First-principles data

When Mo2P3 [P-6m2] (+2.25% biaxial strain in the (0001) plane, other dimensions held) is calculated with WC, the average DOS within approximately ±0.2 eV of the Fermi level is 0.226 states/eV per atom.